Computed values

O4 Ti1 W1 (Pmc2_1) by r2SCAN -> a 3.900 Å, cell parameter along the b axis 9.112 Å, c-axis lattice parameter 5.526 Å, ρ_calc 5.001 g/cc, mean nearest-neighbour (NN) spacing 1.856 Å, minimum interatomic distance 1.770 Å
Sr2Pt3AgSn4 (P-4m2) by PBEsol -> electronic DOS in a window of about ±0.4 eV centered on the Fermi energy 0.459 states/eV per atom
C2 O6 Rb1 Sm1(001) surface (C2/c), 13.3 Å film by r2SCAN -> ionization potential 6.21 eV
Au1 In1 Ni1 Sn1(010) surface (C2/m), 10.3 Å film by SOGGA -> vacuum work function 4.48 eV